Computed values

At the DFT (r2SCAN) level, a (110)-oriented surface of intermetallic Zr$_{3}$Au$_{2}$In (P4/mmm) (8.7 Å slab) shows a surface energy σ of 1.4 J/m².
According to DFT (r2SCAN), a neutral missing Ga atom (site 2 of 4) in intermetallic La$_{2}$Au$_{3}$Ga$_{5}$ (P$\bar{4}$m2) (supercell size: 30 atoms) has a mean radial displacement of the defect's first coordination shell (positive outward) of -0.097 Å and a maximum host-atom displacement of 0.238 Å.
At the DFT (r2SCAN) level, a (100)-oriented surface of rubidium chromium chloride Rb$_{2}$CrCl$_{4}$ (I4/mmm) (5.0 Å slab) shows a magnetic moment of 0.6 μ_B/atom.
At the PET-OMAD-S (machine-learned potential) level, a (11$\bar{2}$0)-oriented surface of BaSbAs (P3m1) (14.4 Å slab) (remark: doubtful) shows a surface energy σ of 0.2 J/m².
According to DFT (LDA), orthorhombic RuB$_{2}$ has a density of electronic states g(E) within roughly 0.2 eV on either side of the Fermi level of 0.220 states/eV per atom.
According to DFT (LDA), a (110)-oriented surface of tantalum tin oxide Ta$_{2}$SnO$_{6}$ (C2/m) (14.1 Å slab) (remark: doubtful: the cells may differ in a second way, such as a distortion that only some of them made, so their differences needn't come from the stated change) has a calculated min. direct gap of 2.521 eV.
According to vdW-DF-C09, a neutral Zn interstitial in intermetallic LaIr$_{3}$Zn$_{2}$ (P6/mmm) (36-atom supercell, referenced to the pure elements) (remark: doubtful: it includes the strain energy of another functional's geometry) has an energy of formation of -0.3 eV.
According to hybrid DFT (HSE06), intermetallic Mg$_{2}$YPt$_{9}$ (P4/mmm) has a density of electronic states g(E) within roughly 0.4 eV on either side of the Fermi level of 0.607 states/eV per atom.
At the hybrid DFT (HSE06) level, a neutral Ge-on-Sn antisite (next to 2 Ge and 2 Sn) in ordered Sn$_{0.375}$Si$_{0.125}$Ge$_{0.5}$ (Amm2) (supercell size: 32 atoms) shows a density of electronic states g(E) within roughly 0.4 eV on either side of the Fermi level of 0.042 states/eV per atom.
At the MACE-MPA-0 (machine-learned potential) level, a neutral Zr-on-In antisite in Zr$_{8}$In$_{2}$C$_{3}$N$_{3}$ (P$\bar{3}$m1) (48-atom supercell, referenced to the pure elements) shows an energy of formation of 0.8 eV.
According to DFT-PBEsol, a (010)-oriented surface of cadmium zinc oxide CdZn$_{2}$O$_{3}$ (Cc) (15.1 Å slab) has an IP of 5.7 eV.
At the TM level, a (10$\bar{1}$0)-oriented surface of intermetallic CrIr$_{2}$ (P$\bar{6}$2m) (6.2 Å slab) shows a magnetic moment of 0.5 μ_B/atom.
At the DFT (LDA) level, a neutral missing O atom (site 1 of 3) in ordered KTa$_{0.5}$Nb$_{0.5}$O$_{3}$ (Imm2) (supercell size: 30 atoms) (remark: doubtful: the moment doesn't fit the electron count, so bands are partly filled on this k-mesh) shows a total magnetic moment per cell of 0.586 μ_B and a largest local magnetic moment (spin contribution) of 0.138 μ_B.
According to DFT (LDA), a 2D form of WSTe has a calculated largest gap near E$_{F}$ of 1.258 eV and a calculated energy of the lowest unoccupied state relative to the highest occupied state of 1.258 eV.
According to DFT (r2SCAN), a (100)-oriented surface of zinc oxide ZnO (Pnma) (19.8 Å slab) has a surface energy σ of 0.9 J/m².
At the DFT-PBEsol level, Ag substituting for Zn in Au3Zn (P-6m2) (1 in 9) (remark: doubtful) shows a density of electronic states g(E) within roughly 0.4 eV on either side of the Fermi level of 0.382 states/eV per atom.